First-principles data

Within HSE06 (relaxed in HSE06), amorphous indium gallium zinc oxide (In:Ga:Zn = 5:1:3 in atomic ratio) with interstitial hydrogen (number of atoms: 168, sample index: 1) (remark: a learned potential made the glass; not checked against measurements; the RPA puts such levels lower in energy) is found to have a conduction band minimum minus the (+1/-1) transition level from the lowest formation energy over sites in each charge state (only the hydride included for -1) of -0.91 eV and a depth of the thermodynamic transition level ε(+1/-1) below the CBM, using the most stable site for each charge of -0.91 eV. the aqueous conversion of [MoO2(OH)(H2O)3]⁺ (distorted octahedral, singlet) to [MoO2(OH)(H2O)2]⁺ (trigonal bipyramidal, singlet) (reaction balanced with liquid water) was studied in ωB97M-V/SMD//B3LYP-D4 with no outer waters (remark: not checked against measurements), where its ΔG° at 25 °C equals 20.5 kJ/mol. the pre-reactive complex in the gas-phase reaction of Si(OCH$_3$)$_3$(CH$_2$CH$_2$CH$_3$) with Si(O)(OSiH$_3$)$_3$ to give Si(OCH$_2$)(OCH$_3$)$_2$(CH$_2$CH$_2$CH$_3$) and Si(OH)(OSiH$_3$)$_3$ (doublet; second reactant: a molecular model of a non-bridging oxygen, which is an Si-O radical; surface modeled: silica) was studied in r2SCAN-D4//ωB97X-D3(BJ) (remark: not checked against measurements), where its H − H(separated reactants) at 298 K equals -52.6 kJ/mol. BF$_3$ on the (111) surface of molybdenum was studied in rev-vdW-DF2 (remark: this method missed its lab check), where its adsorption energy E$_{ads}$ (negative = bound) equals -1.17 eV and its ΔE$_f$ (vs. HF(g), BH$_3$(g), H$_2$(g)) equals -5.32 eV. MoOCl4 adsorbed on a full inhibitor layer of aniline (bound by aniline → C6H6N* + ½ H2; 2.0 per nm²) on pristine W(110) (cell footprint 1.48 nm²) was studied in r2SCAN+rVV10 (remark: not checked against measurements), where its E$_{ads}$ of the molecule (negative = bound) equals -5.72 eV. the intermediate in the aqueous cleavage of the In-O bond of In(OH)2(H2O)-OSn(OH)3 (a cluster model of an oxide of In, Ga, Zn or Sn, such as IGZO or ITO) by HF (3 further explicit waters, etchant at 1 mol/L, a path on which the metal first binds the new group; at this point: with the bond whole and a new group other than water on the metal) was studied in B3LYP-D4/C-PCM, where its indium–oxygen separation along the bond to the leaving group equals 2.183 Å, its In-F bond length (entering group) equals 2.079 Å and its new bond–leaving group bond angle equals 87 deg. Within PBE0-D3(BJ), the gas-phase reaction GaH2(vinyl) → GaH + C2H4 (remark: not checked against measurements) is found to have a reaction enthalpy change, ΔH$_{rxn}$ (298 K) of 64.1 kJ/mol and a ΔrS(298 K, 1 bar) of 122 J/(mol K). the gas-phase dissociative electron attachment e⁻ + Si(iBu)F2 → Si(iBu)F⁻ + F was studied in B2GP-PLYP-D3(BJ)//ωB97X-D3(BJ) (remark: not checked against measurements), where its thermodynamic threshold (T = 0 K) equals 4.77 eV. Within PBEsol, a Ta-on-In substitution (Ta$_\text{In}$) in c-In$_2$O$_3$ (In site with C2 symmetry, charge state +2) is found to have a Ta self-force constant along the softest principal axis of 27.4 eV/Å², a middle eigenvalue of the on-site force-constant matrix of Ta of 29.9 eV/Å² and an on-site IFC of Ta (stiffest axis) of 31.5 eV/Å². Within HSE06, C on Si's site next to F on O's site in alpha-quartz SiO2 [P3221] (charge 0, spin 1/2, about C1 symmetry, nucleus: O with 2 Si at 1.61 Å, 3.76 Å from the atom with the most spin) is found to have a p contribution to the site's PAW-sphere spin magnetisation of 0.002 electrons. benzotriazole adsorbed on Ru(0001), with a full layer of H in fcc hollows (associative (non-dissociative) adsorption at 0.99 nm⁻²) was studied in r2SCAN+rVV10, where its surface preparation energy (distortion to the adsorption geometry) equals 0.00 eV, its deformation energy of the adsorbate equals 0.00 eV, its interaction energy of the deformed adsorbate and surface equals -0.76 eV and its nonlocal vdW term of the adsorption energy equals -0.55 eV. the aqueous-phase conversion of [Al(H$_2$O)$_6$]³⁺ to [Al(C$_3$H$_2$O$_4$)(H$_2$O)$_4$]⁺ by uptake of C$_3$H$_2$O$_4$²⁻ and loss of 2 H$_2$O (ligand, in any protonation state: malonate) was studied in LC-ωPBE-D3(BJ)/SMD//B3LYP-D4 with no outer waters (remark: the same calculation in ωB97M-V/SMD missed its lab check; the method's mean absolute error on like measurements is 8.8 log units), where its base-10 logarithm of the binding constant K at 25 °C equals 25.9.